An Y–vacancy defect pair (Y_Al–V_N) in wurtzite aluminum nitride (P63mc) (charge +2, spin 1/2, about Cs symmetry, nucleus: N with 4 Al at 1.85 to 1.94 Å, 1.85 Å from the atom with the most spin, mean of 2 alike) was studied in r2SCAN on HSE06 geometries (remark: in a test radical the isotropic part was over 25% off the all-electron value), where its ¹⁴N isotropic hyperfine coupling constant equals 6.10 MHz and its ¹⁴N anisotropic hyperfine constant b (A∥ = a + 2b) equals 0.98 MHz.

Within HSE06, a Si–H defect pair (Si_B–H_i) in c-boron nitride (charge +1, spin 1/2, about C3v symmetry, nucleus: N with 3 B at 1.57 Å and 1 Si at 1.70 Å, 3.32 Å from the atom with the most spin) (remark: this charge is never the stable one) is found to have a ¹⁴N isotropic hyperfine coupling constant of 4.87 MHz, a ¹⁴N anisotropic hyperfine constant b (A∥ = a + 2b) of 0.40 MHz, a C_Q(¹⁴N) of -0.65 MHz, a quadrupolar asymmetry parameter η_Q of 0.00, a net spin within the atom's Voronoi cell of 0.005 electrons and a net s-electron spin within the atom's projector augmented-wave sphere of 0.002 electrons.

An Ag dopant on a Si site in beta-silicon nitride (charge +1, spin 2, about Cs symmetry, nucleus: N with 2 Si at 1.69 to 1.71 Å and 1 Ag at 2.02 Å, 3.35 Å from the atom with the most spin, mean of 2 alike) was studied in PBEsol on HSE06 geometries (remark: the ground state is unsure), where its ¹⁴N isotropic hyperfine coupling constant equals 3.85 MHz, its ¹⁴N anisotropic hyperfine constant b (A∥ = a + 2b) equals 2.43 MHz, its C_Q(¹⁴N) equals 1.00 MHz and its net spin within the atom's Voronoi cell equals 0.432 electrons.

A Cd–Sc defect pair (Cd_Ga–Sc_Ga) in wurtzite gallium(III) nitride (charge 0, spin 1/2, about Cs symmetry, nucleus: N with 3 Ga at 1.95 Å and 1 Cd at 2.28 Å, with the most spin) was studied in HSE06, where its ¹⁴N isotropic hyperfine coupling constant equals 21.8 MHz, its ¹⁴N anisotropic hyperfine constant b (A∥ = a + 2b) equals 28.1 MHz, its C_Q(¹⁴N) equals 3.89 MHz, its quadrupolar asymmetry parameter η_Q equals 0.01, its net spin within the atom's Voronoi cell equals 0.583 electrons and its net s-electron spin within the atom's projector augmented-wave sphere equals 0.015 electrons.